First-principles data

## orthorhombic perovskite SrZrO3 (Pnma, orthorhombic)
rigid-ion Morse (force field) results
energy relative to the Pm-3m phase: -20.89 meV atom⁻¹

## SnSi3 (P3m1, trigonal)
GFN1-xTB (tight binding) results
remark: without LO-TO splitting
highest Γ-point phonon frequency: 448 1/cm

## 3R-MoSe2, +2% (0001) biaxial strain
DFT-LDA results
E(ε) − E(0): 10.19 meV atom⁻¹
avg. in-plane stress (+ = tension): 4.322 GPa

## PbSrTi2O6 (Fm-3m, cubic), uniaxial strain ∥ [001]: -1%
PET-MAD-S 1.6+D3(BJ) (machine-learned potential) results
volume: 11.9 Å3/atom